DFT results

DFT-r2SCAN gives V$_4$SrN$_4$ (I4/m, tetragonal) a net magnetic moment of 0.00 μB/atom.
DFT-HSE06 gives HfO2 (Pa-3) a calculated band gap of 5.54 eV. Measurements on HfO2 (phase not stated) find a band gap of 5.65 eV (300 K).
PBEsol+DMFT at 600 K with a fixed double counting, paramagnetic gives Ni$_6$Co$_2$VSi$_2$ (Immm, orthorhombic) (double counting: fixed, bands: pbesol, kelvin: 600) a paramagnet's gap by DMFT of 0.0 eV, a mass enhancement by DMFT of 1.48, an electronic heat capacity coefficient γ by DMFT, per formula unit of 30.8 mJ/(mol K²), a paramagnet's largest lasting local moment along one axis by DMFT of 0.34 μB and a largest instantaneous local moment along one axis by DMFT of 1.86 μB.
r2SCAN+U gives TaOsCu$_2$O$_6$ (R-3, rhombohedral) a net moment per magnetic atom with spins free to turn of 0.00 μB.
r2SCAN+rVV10 gives BF$_3$ (P2$_1$2$_1$2$_1$, orthorhombic) a density of 2.34 g/cm³ and a cohesive energy of 5.22 eV/atom. When BF3 (phase not stated) is measured, the density is 1.87 g/cm³ (143 K, solid, relative density).
DFT-r2SCAN gives PtZr$_3$B$_3$ (C2/c, monoclinic) (NM calculation) a density of 8.60 g/cm³, a cohesive energy of 6.87 eV/atom and a states at Fermi level of 0.272 per eV per atom.
DFT-r2SCAN gives Cu$_3$GdO$_3$ (P222$_1$, orthorhombic) a formation energy of -1.61 eV/atom.
the RPA on a reaction (on r2SCAN's orbitals) gives TiSi (Cmcm, orthorhombic) an energy given off on taking up H2 by the RPA of 0.00 eV per molecule.
DFT-r2SCAN gives La$_6$O$_{10}$ (P-1, triclinic) a volume of 16.4 Å³/atom.
DFT-r2SCAN gives the (010) surface of SnAlPtIrHf$_2$Li$_2$ (Cc, monoclinic) a surface energy of 1.79 J/m2.
DFT-r2SCAN gives Co3Pd9Te8 (C2) a volume of 20.9 Å³/atom.
DFT-r2SCAN predicts that the (331) surface of SnPt$_2$Sc (Fm-3m, cubic) has a surface energy of 1.08 J/m2.
DFT-r2SCAN predicts that Rh7IrAl8 (P4/mmm) has a bulk modulus of 220 GPa.
G₀W₀@r2SCAN predicts that Ba2PdO3 (Immm) has a calculated excess of the least direct gap over the band gap by G0W0, before the exciton of 0.49 eV.
r2SCAN+rVV10 predicts that LiZn3Sc2S6 (P3m1) has a density of 3.62 g/cm³, an energy above competing phases of 42 meV/atom, a cohesive energy of 4.30 eV/atom and a states at Fermi level of 0.14 per eV per atom.
DFT-r2SCAN gives HfCa$_4$As$_4$ (Pnma, orthorhombic) a net magnetic moment of 0.00 μB/atom.
DFT-r2SCAN gives hcp Fe a largest atomic moment of 2.87 μB, a magnetisation of 2.65 T, a size of the spin polarisation at Fermi level of 74 % and a lead of parallel spins over the best other order of 110 meV per magnetic atom. Experimentally, Fe (α, Im-3m) has a saturation magnetisation of 2.15 T (298 K). Experimentally, Fe (γ, Fm-3m) has an ordered moment of 0.7 μB (for Fe, neutron diffraction).
r2SCAN+U gives Fe2GaVO6 (Pna21) a volume of 10.6 Å³/atom.
DFT-r2SCAN predicts that Mn9Co16Si7 (Fm-3m) has a largest atomic moment of 3.26 μB, a magnetisation of 1.43 T, a size of the spin polarisation at Fermi level of 100 % and a lead of parallel spins over the best other order of 49 meV per magnetic atom.
DFT-r2SCAN gives Ni$_3$Mn$_2$Si$_3$ (P6$_3$/mmc, hexagonal) a net magnetic moment of 0.00 μB/atom.
DFT-r2SCAN predicts that RbLi(NO3)2 (I-42d) has a net magnetic moment of 0.00 μB/atom.
r2SCAN+U+rVV10 predicts that Ni2Fe10O15(SeO3)2 (P321) has a shear modulus of 49 GPa and a Young's modulus of 124 GPa.
r2SCAN+rVV10 predicts that Rh$_2$SiSe$_5$ (Pbam, orthorhombic) has a calculated least direct gap of 1.00 eV.
DFT-r2SCAN predicts that GaCaSb$_2$ (C2/m, monoclinic) has a density of 5.14 g/cm³, an energy above competing phases of 120 meV/atom, a cohesive energy of 3.05 eV/atom and a states at Fermi level of 0.21 per eV per atom.